Simulation summary

Q: What does PET-OMat-S (machine-learned potential) give for Sn<sub>4</sub>NO [I4<sub>1</sub>md]?
A: The cell volume per atom is 23.5 A^3/atom.

Q: What does GGA-PBEsol give for Sr<sub>4</sub>Ag<sub>3</sub>Ga intermetallic [Pmm2] (constrained to the Sr<sub>4</sub>Zn<sub>3</sub>Ga lattice)?
A: The DOS within ~0.2 eV of E<sub>F</sub> is 0.739 states/eV per atom, the G<sub>VRH</sub> is 9.50 GPa, the VRH Young's modulus is 26.04 GPa, the Poisson's ratio (Hill) is 0.371, the aggregate compressional wave velocity V<sub>P</sub> is 3.002 km/s and the aggregate shear-wave velocity V<sub>S</sub> is 1.358 km/s.

Task: estimate the r²SCAN result for ZrHg2Sb [I-4m2].
Answer: cell volume per atom 22.4 A^3/atom

Q: What does r²SCAN give for HfFeAl<sub>5</sub> intermetallic [P4/mmm] ((110) biaxial strain, ε = -1.2%) (remark: doubtful: the average over energy may be far from the value at the Fermi level itself, and can even change the other way)?
A: The DOS within ~0.2 eV of E<sub>F</sub> is 0.360 states/eV per atom.

Q: What does r2SCAN-L give for NbInF3 [Pm-3m]?
A: The DOS within ~0.2 eV of E<sub>F</sub> is 1.385 states/eV per atom.

Q: What does PET-OMat-S (machine-learned potential) give for Y<sub>3</sub>PdMg<sub>2</sub> intermetallic [P4/mmm]?
A: The cell volume per atom is 25.3 A^3/atom.

Q: What does PET-OMat-S (machine-learned potential) give for the barium iridium oxide Ba<sub>2</sub>IrO<sub>6</sub> [Fm-3m] ((110) biaxial strain, ε = +4.5%)?
A: The cell volume per atom is 16.6 A^3/atom.

Q: What does PET-OMat-S (machine-learned potential) give for Mn<sub>4</sub>Co<sub>3</sub>Pd intermetallic [P4/mmm]?
A: The elastic modulus C<sub>44</sub> is 101.0 GPa, the Poisson's ratio (Hill) is 0.328, the aggregate compressional wave velocity V<sub>P</sub> is 5.946 km/s, the aggregate shear-wave velocity V<sub>S</sub> is 3.007 km/s and the Θ<sub>D</sub> (elastic) is 432.2 K.

Task: estimate the r²SCAN result for IrNi<sub>3</sub>SiGe [P-6m2].
Answer: DOS within ~0.2 eV of E<sub>F</sub> 0.574 states/eV per atom

Q: What does WC give for the calcium manganese oxide Ca<sub>2</sub>MnO<sub>4</sub> [I4/mmm] (remark: not the ground state; doubtful: it includes the strain energy of another functional's geometry)?
A: The E<sub>f</sub> is -2.72 eV per atom.

Q: What does GGA-PBEsol give for Zr<sub>2</sub>Cr<sub>2</sub>CN<sub>3</sub> [Imm2] (FM ordering)?
A: The cell volume per atom is 10.3 A^3/atom.

Task: estimate the EAM (force field) result for FePd<sub>2</sub>PtNi<sub>4</sub> intermetallic [Pmmm].
Answer: lowest zone-center optical phonon frequency (negative if imaginary) 97.99 1/cm

Q: What does r2SCAN+D3(BJ) give for C<sub>22</sub>H<sub>8</sub>NiO<sub>6</sub>S<sub>12</sub> [P2<sub>1</sub>/c] (at 3 GPa)?
A: The hole effective mass m<sub>h</sub>* harmonically averaged over directions is 1.353 mₑ.

Q: What does GGA-PBEsol give for NbAg<sub>2</sub> intermetallic [P6/mmm]?
A: The bulk elastic modulus is 161 GPa.

Task: estimate the MACE-MPA-0 (machine-learned potential) result for AgHgCdSiS4 [I-4] (remark: doubtful: it relaxed to a cell whose proportions differ from the given one's by over 8%; without LO-TO splitting).
Answer: top zone-centre optical mode 425 1/cm

Q: What does GGA-PBEsol give for Zr<sub>2</sub>Co<sub>2</sub>Li intermetallic [Immm] (remark: doubtful: the average over energy may be far from the value at the Fermi level itself, and can even change the other way)?
A: The DOS within ~0.2 eV of E<sub>F</sub> is 0.790 states/eV per atom.